Within PBEsol+DMFT, VH$_4$ [Cccm, #66] is found to have a largest screened d-shell local moment in the paramagnetic phase of 0.456 μB, a maximum short-time (τ = 0) d-shell moment of 1.864 μB and a quasiparticle mass enhancement factor m*/m$_b$ of 1.572.

SrPdFeAs$_2$ [F222, #22] was studied in PBEsol+DMFT, where its largest screened d-shell local moment in the paramagnetic phase equals 1.967 μB and its maximum short-time (τ = 0) d-shell moment equals 2.400 μB.